Simulation summary

formula; space group; system; functional; remark; principal ²⁷Al hyperfine coupling of smallest magnitude [MHz]; intermediate-magnitude principal value of the ²⁷Al hyperfine tensor [MHz]; principal ²⁷Al hyperfine coupling of largest magnitude [MHz]
wurtzite aluminum nitride; P6₃mc; (Hf_Al + B_Al) complex, charge 0, spin 1/2, about C1 symmetry, nucleus: Al with 4 N at 1.87 to 1.89 Å, 3.06 Å from the atom with the most spin; HSE06; the isotropic part lacks core polarization; 34.7; 35.4; 36.0